1. tetragonal Cs2IF (P4/mmm): PBE0 (remark: doubtful: it includes the strain energy of another functional's geometry) mixing energy relative to CsF and CsI in the Fm-3m structure 218.9 meV per atom